cubic zinc difluoride (space group Fm-3m) (2.5 GPa) was studied in PBE+D3 (remark: doubtful: it includes the strain energy of another functional's geometry), where its ΔH relative to the rutile-type structure equals 107.0 meV/atom.